According to ωB97M-V/SMD//B3LYP-D4, aqueous-phase scission of the silicon–oxygen bond in SiF3-OSiH3 (a molecular model for SiO2) by the OH⁻ ion (with 6 extra explicit water molecules and 1 M etchant, via an associative route) (remark: this method missed its lab check; no saddle was found, so a constrained structure stands in for it) has an electronic energy of the first transition state relative to the separated reactants (Si-O forms and H transfer) of -22.7 kJ/mol. According to ωB97M-V/SMD//B3LYP-D4, the aqueous cleavage of the Si-H bond of Si(SiH3)2F-H (a cluster model of silicon) by acid hydrolysis with H3O⁺ (3 further explicit waters, etchant at 1 mol/L, associative path) (remark: this method missed its lab check; no saddle was found, so a constrained structure stands in for it; probably too high, as the hydronium must stay beside the bond) has an electronic energy of the first transition state relative to the separated reactants (Si-O forms) of 13.8 kJ/mol. At the ωB97M-V/SMD//B3LYP-D4 level, aqueous-phase Ge–O bond scission in the cluster model Ge(GeH3)3–OGeH3 of native GeOx, etchant HF (with 3 extra explicit water molecules and 1 M etchant, via an associative route) (remark: this method missed its lab check; no saddle was found, so a constrained structure stands in for it) shows an electronic energy of the first transition state relative to the separated reactants (Ge-F forms) of 15.1 kJ/mol and an electronic energy of the second transition state relative to the separated reactants (Ge-O breaks) of -35.7 kJ/mol.